Calculations on K2NiTe2 (Immm, orthorhombic) with r²SCAN+rVV10 yield a mean Bader charge on potassium atoms of 0.78 e, a mean Bader charge on nickel atoms of 0.04 e and a mean Bader charge on tellurium atoms of -0.79 e.
Calculations on AgCuFeO4 (C2/m, monoclinic) with r²SCAN+U yield a mean Bader charge on silver atoms of 0.84 e, a mean Bader charge on copper atoms of 1.24 e, a mean Bader charge on iron atoms of 1.93 e and a mean Bader charge on oxygen atoms of -1.00 e.
Calculations on CaRh2Sb2 (C2/m, monoclinic) with r2SCAN yield a mean Bader charge on calcium atoms of 1.46 e, a mean Bader charge on rhodium atoms of -0.75 e and a mean Bader charge on antimony atoms of 0.03 e.
With r2SCAN, we obtain for MgRhAl3 (Pnma, orthorhombic) a mean Bader charge on magnesium atoms of 1.52 e, a mean Bader charge on rhodium atoms of -4.23 e and a mean Bader charge on aluminum atoms of 0.90 e.
Calculations on Y2CuIn3 (Cm, monoclinic) with r2SCAN yield a mean Bader charge on yttrium atoms of 1.55 e, a mean Bader charge on copper atoms of -0.71 e and a mean Bader charge on indium atoms of -0.80 e.
With r²SCAN+U, we obtain for TiTa3O6 (R-3, rhombohedral) a mean Bader charge on titanium atoms of 2.33 e, a mean Bader charge on tantalum atoms of 1.81 e and a mean Bader charge on oxygen atoms of -1.29 e.
With r2SCAN, we obtain for La4Ga2Sn5 (P2/m, monoclinic) a mean Bader charge on lanthanum atoms of 1.40 e, a mean Bader charge on gallium atoms of -0.78 e and a mean Bader charge on tin atoms of -0.81 e.
Calculations on RbBiIF3 (C2/m) with r2SCAN yield a mean Bader charge on rubidium atoms of 0.91 e, a mean Bader charge on bismuth atoms of 2.03 e, a mean Bader charge on iodine atoms of -0.65 e and a mean Bader charge on fluorine atoms of -0.76 e.